{"compound": "triclinic HgZn2PuO6", "space_group": "P1, triclinic", "method": "DFT (r2SCAN)", "shortest Pu–O distance [angstrom]": 1.85, "shortest Zn–O distance [angstrom]": 1.93, "shortest Hg–O distance [angstrom]": 2.01}
{"compound": "cubic Ac2Pu2O7", "space_group": "Fd-3m, cubic", "method": "DFT (r2SCAN)", "shortest Pu–O distance [angstrom]": 2.24, "shortest Ac–O distance [angstrom]": 2.46}
{"compound": "triclinic C32H20Br4N6NiS4", "space_group": "P-1, triclinic", "method": "r2SCAN+rVV10", "shortest C–H distance [angstrom]": 1.08, "shortest C–N distance [angstrom]": 1.16, "C–C nearest-neighbor distance [angstrom]": 1.38, "shortest C–S distance [angstrom]": 1.73, "shortest C–Br distance [angstrom]": 1.90, "shortest Ni–S distance [angstrom]": 2.15}
{"compound": "tetragonal Sr2NdCu2NbO8", "space_group": "I4/mcm, tetragonal", "method": "DFT (r2SCAN)", "shortest Cu–O distance [angstrom]": 1.94, "shortest Nb–O distance [angstrom]": 1.95, "shortest Nd–O distance [angstrom]": 2.47, "shortest Sr–O distance [angstrom]": 2.73}
{"compound": "La5AsP4", "space_group": "Immm", "method": "r2SCAN+rVV10", "shortest La–P distance [angstrom]": 3.02, "shortest La–As distance [angstrom]": 3.04}
{"compound": "monoclinic Li2Ni2PtO6", "space_group": "C2/m, monoclinic", "method": "r2SCAN+U", "shortest Ni–O distance [angstrom]": 1.88, "shortest Pt–O distance [angstrom]": 2.00, "shortest Li–O distance [angstrom]": 2.02}
{"compound": "orthorhombic Au4InBi", "space_group": "Cmcm, orthorhombic", "method": "DFT (r2SCAN)", "shortest Au–In distance [angstrom]": 2.81, "Au–Au nearest-neighbor distance [angstrom]": 2.82, "shortest Au–Bi distance [angstrom]": 2.95}
{"compound": "orthorhombic CaY2Se4", "space_group": "Cmcm, orthorhombic", "method": "r2SCAN+rVV10", "shortest Y–Se distance [angstrom]": 2.78, "shortest Ca–Se distance [angstrom]": 2.88}
{"compound": "tetragonal Ba2GaO3F", "space_group": "P4/nmm, tetragonal", "method": "DFT (r2SCAN)", "shortest Ga–O distance [angstrom]": 1.89, "shortest Ba–O distance [angstrom]": 2.67, "shortest Ba–F distance [angstrom]": 2.76}
{"compound": "cubic Cs2AgIrCl6", "space_group": "Fm-3m, cubic", "method": "r2SCAN+rVV10", "shortest Ir–Cl distance [angstrom]": 2.37, "shortest Ag–Cl distance [angstrom]": 2.69, "shortest Cs–Cl distance [angstrom]": 3.58}
{"compound": "tetragonal LaAg2Si2", "space_group": "P4/nmm, tetragonal", "method": "DFT (r2SCAN)", "shortest Ag–Si distance [angstrom]": 2.50, "shortest La–Si distance [angstrom]": 3.34}
{"compound": "Sr2Zn7", "space_group": "R-3m", "method": "DFT (r2SCAN)", "Zn–Zn nearest-neighbor distance [angstrom]": 2.62, "shortest Sr–Zn distance [angstrom]": 3.23}
{"compound": "C15H13Br2MnN3", "space_group": "P-1", "method": "r2SCAN+rVV10", "shortest N–H distance [angstrom]": 1.02, "shortest H–C distance [angstrom]": 1.08, "shortest N–C distance [angstrom]": 1.32, "C–C nearest-neighbor distance [angstrom]": 1.37, "shortest N–Mn distance [angstrom]": 2.23, "shortest Mn–Br distance [angstrom]": 2.60}
{"compound": "tetragonal Hf4Co3Al16", "space_group": "P4/mmm, tetragonal", "method": "DFT (r2SCAN)", "shortest Co–Al distance [angstrom]": 2.27, "Al–Al nearest-neighbor distance [angstrom]": 2.57, "shortest Hf–Al distance [angstrom]": 2.89}
{"compound": "tetragonal TbAgSe2", "space_group": "I4_1md, tetragonal", "method": "DFT (r2SCAN)", "shortest Ag–Se distance [angstrom]": 2.83, "shortest Tb–Se distance [angstrom]": 2.84}
{"compound": "monoclinic La3YMg2", "space_group": "P2/m, monoclinic", "method": "DFT (r2SCAN)", "shortest La–Mg distance [angstrom]": 3.41, "Y–Y nearest-neighbor distance [angstrom]": 3.62}